DFT results

monticellite (MgCaSiO4) by HSE06 with spin-orbit coupling where it matters, over all directions -> electron band mass 0.47 m0
wurtzite SiC by HSE06 with spin-orbit coupling where it matters, over all directions -> electron band mass 0.34 m0; vs measured: SiC (phase not stated): electron mass = 0.6 m_e (mean value)
Y2Ba2O5 (Pbam, no. 55) by r²SCAN, without spin-orbit coupling, over all directions -> electron band mass 0.93 m0
aluminate sodalite WAl6Sr4O16 (I-43m, no. 217) by HSE06 with spin-orbit coupling where it matters, over all directions -> electron band mass 0.57 m0
ZnGa2GeN4 (I-42m) by HSE06 with spin-orbit coupling where it matters, over all directions -> electron band mass 0.21 m0
Mo2AlNaO8 (C2/c, no. 15) by r²SCAN+rVV10, without spin-orbit coupling, over all directions -> electron band mass 5.10 m0
ordered Cd0.2Zn0.8O (I-4m2, no. 119) by r²SCAN, without spin-orbit coupling, over all directions -> electron band mass 0.16 m0
Mg2CdSe3 (Cc) by r²SCAN+rVV10, without spin-orbit coupling, over all directions -> electron band mass 0.20 m0